Computed values

## bare W(110), reaction Hf(OtBu)4 → C16H35HfO4* + H* (by C-H scission; Hf(OtBu)4 = tetrakis(tert-butoxo)hafnium) at a full inhibitor layer of butanethiol (bound by BuSH → C4H9S* + ½ H2; 6.1 per nm²), 1.48 nm² cell, gas at 10 Pa
transition-state theory on optB88-vdW//r²SCAN+rVV10 results
remark: not checked against measurements; from a constrained structure, not a true saddle; the final products' energy is unknown; with estimated vibrations
log10 of the net rate per site in s⁻¹, ignoring competing reactions (150 °C): -74.6
log10 of the net rate per site in s⁻¹, ignoring competing reactions (250 °C): -61.7
log10 of the net rate per site in s⁻¹, ignoring competing reactions (350 °C): -53.0

## bare cubic TaN(100), distorted, reaction Mo(PhEt)2 → C16H19Mo* + H* (by C-H scission, on the surface's metal atoms; Mo(PhEt)2 = bis(ethylbenzene)molybdenum), 1.54 nm² cell
optB88-vdW//r²SCAN+rVV10 results
remark: not checked against measurements; a structure isn't fully relaxed; its electronic state is in doubt; the ideal slab's distortion is peculiar to this cell
reaction energy (from the separated reactants to the adsorbed products): -2.54 eV

## a-WO$_3$ with 4.1 OH/nm² (W native oxide model), reaction C4H10O3P* + H2 → BuPO3H2 + H* at a full inhibitor layer of butylphosphonic acid (bound by BuPO3H2 + OH* → PC4H10O3* + H2O; 1.4 per nm²), 1.46 nm² cell
rev-vdW-DF2//r²SCAN+rVV10 results
remark: r2SCAN+rVV10 missed its lab check on layers' densities and losses; a lower path may exist; one patch of a glass that a learned potential made
activation barrier (from the adsorbed state): 2.17 eV
transition-state energy (relative to the separated reactants): 2.08 eV

## β-Si$_3$N$_4$(0001) terminated with 6.0 Cl/nm² and 6.0 NH/nm², reaction N-H* + HfCl4 → N-HfCl3* + HCl, 1.50 nm² cell
ωB97M-V//r²SCAN+rVV10 results
remark: r2SCAN+rVV10 missed its lab check on barriers; a lower path may exist
activation barrier (from the adsorbed state): 3.59 eV
transition-state energy (relative to the separated reactants): 3.21 eV

## hydroxylated rutile SnO$_2$(110) (4.7 terminal and 4.7 bridging OH per nm²), reaction O-[C3H9Si]* + MoCl5 → O-MoCl4* + [C3H9Si]Cl at a full inhibitor layer of (dimethylamino)trimethylsilane (bound by SiMe3(NMe2) + H* → SiC3H9* + C2H7N; 2.3 per nm²), less one molecule per cell,, 1.29 nm² cell
r²SCAN+rVV10 results
remark: an unconfirmed saddle; sensitive to the slab's thickness
Bader charge of the reacting O atom at the transition state: -1.34 e
Bader charge of the reacting Si atom at the transition state: 2.93 e
Bader charge of the reacting Mo atom at the transition state: 2.13 e
Bader charge of the reacting Cl atom at the transition state: -0.60 e

## a-SiO$_2$ slab with 4.1 surface OH per nm², reaction [C2H3O2]* + Mo(MeCp)(CO)2(NO) → [C2H3O2]Mo(MeCp)(CO)(NO)* + CO (Mo(MeCp)(CO)2(NO) = dicarbonyl(methylcyclopentadienyl)(nitrosyl)molybdenum) at a full inhibitor layer of acetic acid (bound by AcOH + OH* → C2H3O2* + H2O; 3.4 per nm²), less one molecule per cell,, 1.45 nm² cell
ωB97M-V//r²SCAN+rVV10 results
remark: not checked against measurements; from a constrained structure, not a true saddle; one patch of a glass that a learned potential made; the slab has a lower form
transition-state energy (relative to the separated reactants): 0.57 eV
activation barrier (from the adsorbed state): 1.43 eV

## clean (111) facet of Pt, tetrakis(dimethylamido)hafnium adsorbed on a full inhibitor layer of butanal (bound by butanal → C4H7O* + ½ H2; 5.4 per nm²), less one molecule per cell,, 1.67 nm² cell
transition-state theory on optB88-vdW//r²SCAN+rVV10 results
remark: not checked against measurements; the reference layer relaxed to a lower form; with estimated vibrations
Arrhenius activation energy of molecular desorption (250 °C): 0.82 eV
log10 of the rate constant of molecular desorption in s⁻¹ (150 °C): 9.3
log10 of the rate constant of molecular desorption in s⁻¹ (250 °C): 11.2
log10 of the rate constant of molecular desorption in s⁻¹ (350 °C): 12.5

## a-Al$_2$O$_3$ slab with 7.2 surface OH per nm², reaction ZnEt2 → ZnEt* + Et* (ZnEt2 = diethylzinc), 1.11 nm² cell, gas at 10 Pa
transition-state theory on ωB97M-V//r²SCAN+rVV10 results
remark: r2SCAN+rVV10 missed its lab check on sticking probabilities; an approximate top, which may be no true saddle; one patch of a glass that a learned potential made; other bonds change too; the product can fall back, so it assumes a further step that takes 1 s; the slab has a lower form; with estimated vibrations
log10 of the net rate per site in s⁻¹, ignoring competing reactions (150 °C): -11.6
log10 of the net rate per site in s⁻¹, ignoring competing reactions (250 °C): -12.0
log10 of the net rate per site in s⁻¹, ignoring competing reactions (350 °C): -12.3
log10 of the net rate per site in s⁻¹, ignoring competing reactions (450 °C): -12.5

## amorphous HfO2 with 6.7 OH per nm², reaction CoCp(CO)2 → Co(C5H5)(CO)* + CO (CoCp(CO)2 = dicarbonyl(cyclopentadienyl)cobalt), 1.19 nm² cell
ωB97M-V//r²SCAN+rVV10 results
remark: r2SCAN+rVV10 missed its lab check on barriers; a higher saddle may lie on the way; one patch of a glass that a learned potential made; other bonds change too; the saddle may be that of another motion
activation barrier (from the adsorbed state): 1.19 eV
transition-state energy (relative to the separated reactants): 0.19 eV

## clean C54-TiSi$_2$(001), reaction C5H13O2Si* + H2O → C5H14O2Si + OH* at a full inhibitor layer of trimethoxy(propyl)silane (bound by Si(nPr)(OMe)3 → SiC5H13O2* + CH3O*; 1.3 per nm²), 1.57 nm² cell
r²SCAN+rVV10 results
remark: the slab has a lower form
H-Si distance at the transition state (a bond that the reaction forms): 1.80 Å
O-H distance at the transition state (a bond that the reaction breaks): 1.24 Å
Si-Si distance at the transition state (a bond that the reaction breaks): 2.76 Å
O-Ti distance at the transition state (a bond that the reaction breaks, shorter of two): 2.23 Å
O-Ti distance at the transition state (a bond that the reaction breaks, longer of two): 2.25 Å
lower bound on the transition state's imaginary frequency: 1091 cm-1

## clean (111) facet of Cu, Si(NCO)4 adsorbed on a full inhibitor layer of aniline (bound by aniline → C6H6N* + ½ H2; 5.4 per nm²), 1.48 nm² cell
optB88-vdW//r²SCAN+rVV10 results
remark: not checked against measurements
molecular adsorption energy (negative if bound): -0.57 eV

## bare Mo(110), reaction Ru(cymene)(chd) → C16H21Ru* + H* (by C-H scission; Ru(cymene)(chd) = (1,3-cyclohexadiene)(p-cymene)ruthenium), 1.12 nm² cell, gas at 10 Pa
transition-state theory on r²SCAN+rVV10 results
remark: this method missed its lab check on sticking probabilities; assumes that the H is carried off; crowded by its periodic images; the adsorbed molecule has a nearly broken bond
log10 of the net rate per site in s⁻¹, ignoring competing reactions (150 °C): -6.9
log10 of the net rate per site in s⁻¹, ignoring competing reactions (250 °C): -3.1
log10 of the net rate per site in s⁻¹, ignoring competing reactions (350 °C): -0.6
log10 of the net rate per site in s⁻¹, ignoring competing reactions (450 °C): 1.3

## amorphous Ta$_2$O$_5$ with 4.7 OH nm⁻² after the reaction O-H* + MoO$_2$Br$_2$ → O-MoO$_2$Br* + HBr, reaction MoO2Br* + H2 → MoHO2* + HBr, 1.27 nm² cell, gas at 10 Pa
transition-state theory on ωB97M-V//r²SCAN+rVV10 results
remark: not checked against measurements; one patch of a glass that a learned potential made; the adsorbed and transition states count from slightly different forms of the surface; the precursor's own reaction is doubtful; the slab has a lower form
Arrhenius activation energy of the reaction from the adsorbed state (250 °C): 1.66 eV
log10 of the rate constant of the reaction from the adsorbed state in s⁻¹ (250 °C): -6.1

## clean TiN (100) facet, tricarbonyl(1,3-cyclohexadiene)ruthenium adsorbed on a full inhibitor layer of ethanol (bound by EtOH → C2H5O* + ½ H2; 6.7 per nm²), less one molecule per cell,, 1.78 nm² cell, gas at 10 Pa
transition-state theory on optB88-vdW//r²SCAN+rVV10 results
remark: not checked against measurements; with estimated vibrations
log10 of the equilibrium fractional coverage by the intact molecule, ignoring reactions (250 °C): -6.8

## amorphous MoO$_3$, OH coverage 4.1 nm⁻² (native MoOx model), reaction O-H* + Ru(EtCp)2 → O-Ru(EtCp)* + EtCpH (Ru(EtCp)2 = bis(ethylcyclopentadienyl)ruthenium) at a full inhibitor layer of 3-hexyne (bound by hexyne + H* → C6H11*; 2.7 per nm²), less one molecule per cell,, 1.46 nm² cell, gas at 10 Pa
transition-state theory on r²SCAN+rVV10 results
remark: not checked against measurements; an unconfirmed saddle; one patch of a glass that a learned potential made; the separated products may be too high; with estimated vibrations
log10 of the net rate per site in s⁻¹, ignoring competing reactions (150 °C): -17.3
log10 of the net rate per site in s⁻¹, ignoring competing reactions (250 °C): -14.2
log10 of the net rate per site in s⁻¹, ignoring competing reactions (350 °C): -12.1

## clean (0001) facet of Ru, reaction [C8H17S]* + Hf(NMe2)4 → NMe2* + [C8H17S]Hf(NMe2)3 (Hf(NMe2)4 = tetrakis(dimethylamido)hafnium) at a full inhibitor layer of 1-octanethiol (bound by OctSH → C8H17S* + ½ H2; 5.7 per nm²), 1.57 nm² cell, gas at 10 Pa
transition-state theory on rev-vdW-DF2//r²SCAN+rVV10 results
remark: not checked against measurements; an inhibitor lifts off the surface, over an unknown barrier; from a constrained structure, not a true saddle; the final products' energy is unknown; with estimated vibrations
log10 of the net rate per site in s⁻¹, ignoring competing reactions (150 °C): -106.5
log10 of the net rate per site in s⁻¹, ignoring competing reactions (250 °C): -87.5
log10 of the net rate per site in s⁻¹, ignoring competing reactions (350 °C): -74.5

## disordered RuO2 layer on Ru(0001), with 3.8 OH per nm² (a model of ruthenium's native oxide), reaction O-H* + Hf(NMe2)4 → O-Hf(NMe2)3* + HNMe2 (Hf(NMe2)4 = tetrakis(dimethylamido)hafnium) at a full inhibitor layer of pyridine (bound by pyridine → pyridine*; 1.9 per nm²), 1.57 nm² cell, gas at 10 Pa
transition-state theory on optB88-vdW//r²SCAN+rVV10 results
remark: not checked against measurements; its electronic state is in doubt; one patch of a glass that a learned potential made; the reference layer relaxed to a lower form; with estimated vibrations
Arrhenius activation energy of the reaction from the adsorbed state (250 °C): 0.08 eV
log10 of the rate constant of the reaction from the adsorbed state in s⁻¹ (250 °C): 12.3
log10 of the reverse rate constant in s⁻¹ (250 °C): 5.3
log10 of the reaction probability per collision (250 °C): 0.0

## clean NiAl (110) facet, reaction Ru(EtCp)2 → Ru(EtCp)* + EtCp* (Ru(EtCp)2 = bis(ethylcyclopentadienyl)ruthenium), 0.92 nm² cell
RPBE//r²SCAN+rVV10 results
remark: r2SCAN+rVV10 missed its lab check on barriers; a lower path may exist; crowded by its periodic images
activation barrier (from the adsorbed state): 2.31 eV
transition-state energy (relative to the separated reactants): 2.69 eV

## Si0.5Ge0.5(100), with OH on each dimer's Si and H on its Ge, on alternate sides of the row, reaction O-H* + HfCl4 → O-HfCl3* + HCl at a full inhibitor layer of (dimethylamino)trimethylsilane (bound by SiMe3(NMe2) + H* → SiC3H9* + C2H7N; 3.3 per nm²), less one molecule per cell,, 1.22 nm² cell, gas at 10 Pa
transition-state theory on HSE06-D3(BJ)//r²SCAN+rVV10 results
remark: not checked against measurements; one random arrangement of the alloy; with estimated vibrations
Arrhenius activation energy of the reaction from the adsorbed state (250 °C): 0.86 eV
log10 of the rate constant of the reaction from the adsorbed state in s⁻¹ (250 °C): 4.8
log10 of the reverse rate constant in s⁻¹ (250 °C): 10.9
log10 of the reaction probability per collision (250 °C): -1.0